Simulation summary

Q: What does vdW-DF-cx give for MgCu2Ga (P4/mmm)?
A: The electronic DOS in a window of about ±0.2 eV centered on the Fermi energy is 0.268 states/eV per atom and the mean Fermi speed is 11.04 10⁵ m/s.

Q: What does WC give for Al3 W1 (P4/mmm, #123) (remark: doubtful)?
A: The electronic DOS in a window of about ±0.2 eV centered on the Fermi energy is 0.494 states/eV per atom and the mean Fermi speed is 5.795 10⁵ m/s.

Q: What does SCAN give for As1 B1 Ga1 Sb1 (Pmm2, #25)?
A: The electronic DOS in a window of about ±0.2 eV centered on the Fermi energy is 0.032 states/eV per atom.

Task: estimate the r²SCAN+rVV10 result for C1 Si3 (R-3m, #166).
Answer: mean atomic volume 15 A^3/atom

Task: estimate the HSE06 hybrid DFT result for BeAg2GeTe3Se (P1) (-1.5% biaxial strain in the (001) plane) (remark: without LO-TO splitting).
Answer: ω$_{max}$(Γ) 470 cm^-1

Task: estimate the r2SCAN meta-GGA result for ZrPd2Au (I4/mmm) (at 20 GPa).
Answer: frequency of the lowest Γ-point optical mode (negative values denote imaginary frequencies) 145.8 cm^-1

Task: estimate the DFT (PBEsol) result for Mg2Cd2ZnTe5 (R3m).
Answer: mean atomic volume 33 A^3/atom

Task: estimate the HSE06+BSE result for C1 Cs1 (Immm, #71).
Answer: lowest direct exciton binding energy 1.378 eV, first bright exciton energy E$_X$ 3.326 eV and refractive index n at 589 nm with electron-hole interaction 1.860